Calculated properties

When SrYAgSe$_{3}$ (space group Cmcm) is calculated with HSE06, the computed minimum direct band gap is 2.450 eV. We ran WC on Cd$_{7}$Se$_{5}$Te$_{2}$ (space group R3m) (remark: doubtful: it includes the strain energy of another functional's geometry) and found that its ΔE$_{f}$ is -0.41 eV per atom. When Mg$_{2}$CdSnSe$_{4}$ (space group Fmmm) is calculated with GGA-PBEsol, the density of states within about 0.4 eV of the Fermi energy is 0.097 states/eV per atom and the energy difference ΔE with respect to the Pmm2 ordered configuration is -0.051 meV atom⁻¹. We ran LDA on Bi$_{4}$Sb$_{2}$Se$_{3}$ (space group P$\bar{3}$m1) (remark: doubtful: it includes the strain energy of another functional's geometry) and found that its ΔE$_{f}$ is -0.14 eV per atom. When Mo$_{3}$NbCN$_{3}$ (space group Amm2) (using the Zr$_{3}$NbCN$_{3}$ cell parameters) is calculated with r²SCAN, the average nearest-neighbor distance is 2.145 Å and the average Mo-site bond length (6 nearest neighbors) is 2.299 Å. We ran r²SCAN on Ba2AgSbO6 (space group I4/m) (-2.4% uniaxial strain along [001]) (remark: doubtful: two programs disagree under PBEsol) and found that its hole effective mass (harmonic mean over directions) is 1.081 m0. We ran GGA-PBEsol on CuNiO$_{2}$ (space group Pmmm) (+1% [010] uniaxial strain) and found that its atomic volume is 10.1 Å³/atom. We ran PET-MAD-S 1.6 (machine-learned potential) on AuPd$_{4}$Sb (space group R$\bar{3}$m) and found that its elastic constant C$_{11}$ is 152.3 GPa, its elastic constant C$_{12}$ is 124.2 GPa, its elastic constant C$_{13}$ is 113.9 GPa, its elastic constant C$_{33}$ is 141.6 GPa and its elastic constant C$_{44}$ is -5.60 GPa. When Fe$_{2}$NiPb (space group P4/mmm) is calculated with MS1, the atomic volume is 14.2 Å³/atom. When Mo$_{2}$Co$_{5}$Rh (space group Amm2) ((010) in-plane biaxial strain of +3%) is calculated with HSE06, the density of states within about 0.2 eV of the Fermi energy is 0.466 states/eV per atom, the spin polarization near the Fermi level is 17.90 % and the max. atomic spin moment m$_{s}$ is 1.892 μ_B. We ran HSE06 on ZnLuAlSe$_{4}$ (space group I$\bar{4}$) (at 2 GPa) and found that its computed electronic band gap is 2.75 eV. When cubic perovskite strontium titanate (under +4.5% shear between [001] and [110]) is calculated with LAK, the hole effective mass (harmonic mean over directions) is 1.206 m0, the median optical excitation energy is 6.412 eV, the E(ε) − E(0) is 9.426 meV atom⁻¹ and the shear stress τ is 5.479 GPa.